DFT results

formula; space group; system; functional; remark; result
orthorhombic LaPtAl; Pnma; structure optimized with r2SCAN, axes chosen so that c > a > b; DFT (r2SCAN); -; "areal ballistic conductance for transport normal to the (001) plane 0.210 ×10¹⁵ S/m²; areal ballistic conductance for transport normal to the (100) plane 0.262 ×10¹⁵ S/m²; areal ballistic conductance for transport normal to the (010) plane 0.253 ×10¹⁵ S/m²; areal ballistic conductance for transport normal to the (110) plane 0.275 ×10¹⁵ S/m²; areal ballistic conductance for transport normal to the (101) plane 0.245 ×10¹⁵ S/m²; areal ballistic conductance for transport normal to the (011) plane 0.246 ×10¹⁵ S/m²"
cleavage of the Si–N bond of the silicon nitride cluster model Si(OH)3-N(SiH3)2 by H3PO4 in aqueous solution; -; with 3 extra explicit water molecules and 1 M etchant, via an associative route; ωB97M-V/SMD//B3LYP-D4; "this method missed its lab check; ωB97M-V's Si-N barriers are far below those from measured etch rates"; "gas-phase ΔE_el part of the activation Gibbs energy at 25 °C -119.6 kJ/mol; solvation contribution to the Gibbs free energy of activation (implicit solvent, 25 °C) 106.1 kJ/mol; ZPE correction to the activation free energy at 25 °C 20.2 kJ/mol; thermal enthalpy contribution to the Gibbs free energy of activation at 25 °C -7.4 kJ/mol; −TΔ‡S (25 °C) 72.8 kJ/mol"